Calculations on a (010)-oriented surface of B27 titanium monosilicide (3.6 Å film) with PET-OMat-S (machine-learned potential) yield a surface energy of 1.90 J/m².
With MACE-MPA-0 (machine-learned potential), we obtain for a (10-10)-oriented surface of trigonal As1 In6 P2 Sb3 [P31m, #157] (20.1 Å film) a surface energy of 0.33 J/m².
With PET-OMat-S (machine-learned potential), we obtain for a (100)-oriented surface of orthorhombic Ga1 Hf2 Si1 [Pmn2_1, #31] (5.6 Å film) a surface energy of 1.87 J/m².
Calculations on a (11-20)-oriented surface of trigonal Cd2 S1 Se1 [P3m1, #156] (6.3 Å film) with LAK (remark: doubtful: it includes the strain energy of another functional's geometry) yield a surface energy of 0.43 J/m².
Calculations on a (001)-oriented surface of FeSi-type ruthenium monosilicide [P2_13, #198] (4.7 Å film) with PET-OMat-S (machine-learned potential) yield a surface energy of 2.03 J/m².
With GGA-PBEsol, we obtain for a (10-10)-oriented surface of trigonal Co2 Pt1 Si6 [P-3m1, #164] (13.2 Å film) a surface energy of 1.85 J/m².
Calculations on a (0001)-oriented surface of hexagonal Al3 In1 [P6_3/mmc, #194] (7.7 Å film) with GGA-PBE yield a surface energy of 0.49 J/m².
With GGA-PBEsol, we obtain for a (100)-oriented surface of monoclinic Au1 I3 Rb1 [C2/m, #12] (17.6 Å film) a surface energy of 0.12 J/m².
Calculations on a (100)-oriented surface of η2-AlCu (18.7 Å film) with r²SCAN (remark: doubtful: it includes the strain energy of another functional's geometry) yield a surface energy of 1.52 J/m².
With r²SCAN, we obtain for a (11-20)-oriented surface of trigonal Mg1 Se2 Zn1 [P3m1, #156] (10.4 Å film) a surface energy of 0.42 J/m².
Calculations on a (100)-oriented surface of monoclinic Mo1 Si4 W1 [C2/m, #12] (11.7 Å film) with MACE-MPA-0 (machine-learned potential) yield a surface energy of 2.24 J/m².
With CHGNet 0.3.0 (machine-learned potential), we obtain for a (010)-oriented surface of monoclinic C3 Ca1 Cd2 N6 [C2/m, #12] (16.0 Å film) a surface energy of 0.23 J/m².
Calculations on a (11-20)-oriented surface of AlB2-type yttrium disilicide (10.2 Å film) with PET-MAD-S 1.6 (machine-learned potential) yield a surface energy of 0.70 J/m².
Calculations on a (11-20)-oriented surface of NiAs-type PtSn [P6_3/mmc, #194] (8.2 Å film) with revPBE (remark: doubtful: it includes the strain energy of another functional's geometry) yield a surface energy of 0.97 J/m².
With GGA-PBEsol, we obtain for the (11-20) surface of 2H-CuAlO2 [P63/mmc] (7.2 Å film) (remark: doubtful: it includes the strain energy of another functional's geometry) a surface energy of 1.49 J/m².
With r²SCAN, we obtain for a (010)-oriented surface of monoclinic Al4 As1 P3 [Cm, #8] (3.9 Å film) a surface energy of 0.79 J/m².
Calculations on a (110)-oriented surface of cubic Ag1 Ni1 [Pm-3m, #221] (17.0 Å film) with GGA-PBE (remark: doubtful: it includes the strain energy of another functional's geometry) yield a surface energy of 1.24 J/m².
With bond-order (force field), we obtain for the (010) surface of Cd2ZnTe3 [Imm2] (13.5 Å film) a surface energy of 0.59 J/m².
With GGA-PBE, we obtain for a (010)-oriented surface of orthorhombic Nb1 Si2 Ta1 [Amm2, #38] (6.5 Å film) a surface energy of 2.07 J/m².
Calculations on a (10-11)-oriented surface of rhombohedral Au1 Cu4 [R-3m, #166] (6.9 Å film) with EAM (force field) yield a surface energy of 1.43 J/m². As measured, Cu0.8Au0.2 (alloy) has a mean surface energy of 1.16 J/m² (1123 K).
With GGA-PBEsol, we obtain for a (11-20)-oriented surface of rhombohedral C2 Mo1 Si1 [R3m, #160] (9.3 Å film) (remark: doubtful: it includes the strain energy of another functional's geometry) a surface energy of 2.17 J/m².
Calculations on a (110)-oriented surface of cubic Ga1 Li2 Pd1 [F-43m, #216] (8.5 Å film) with DFT-LDA (remark: doubtful: it includes the strain energy of another functional's geometry) yield a surface energy of 1.12 J/m².
With PET-MAD-S 1.6 (machine-learned potential), we obtain for a (110)-oriented surface of tetragonal C4 Nb2 Ta1 Ti1 [P4mm, #99] (11.1 Å film) a surface energy of 1.59 J/m².
With GGA-PBEsol, we obtain for a (100)-oriented surface of tetragonal Pb5 S2 Se3 [I4/mmm, #139] (6.4 Å film) a surface energy of 0.59 J/m².
With GGA-PBE, we obtain for a (11-20)-oriented surface of rhombohedral Al4 As4 Ga1 Sb1 [R3m, #160] (8.2 Å film) (remark: doubtful: it includes the strain energy of another functional's geometry) a surface energy of 0.59 J/m².
With PET-OMAD-S (machine-learned potential), we obtain for a (11-20)-oriented surface of trigonal Al1 B1 N1 P1 [P3m1, #156] (11.1 Å film) a surface energy of 1.44 J/m².
Calculations on a (100)-oriented surface of tetragonal Cd1 Hg4 S5 [I-4m2, #119] (4.2 Å film) with GGA-PBE yield a surface energy of 0.14 J/m².
Calculations on the (11-20) surface of BiFeO3 [R3c] (10.9 Å film) with PET-OMat-S (machine-learned potential) (remark: not the ground state) yield a surface energy of 0.89 J/m².
Calculations on a (110)-oriented surface of orthorhombic Sc1 Si4 V1 [F222, #22] (6.3 Å film) with MACE-MPA-0 (machine-learned potential) yield a surface energy of 1.73 J/m².
Calculations on the (11-20) surface of BaLu2Zr [P-6m2] (6.9 Å film) with GGA-PBE (remark: doubtful: it includes the strain energy of another functional's geometry) yield a surface energy of 0.81 J/m².
Calculations on a (100)-oriented surface of orthorhombic Au3 K2 [Immm, #71] (4.8 Å film) with PET-OMAD-S (machine-learned potential) yield a surface energy of 0.46 J/m².
Calculations on a (101)-oriented surface of tetragonal Zr2Fe (6.3 Å film) with GGA-PBEsol yield a surface energy of 2.02 J/m².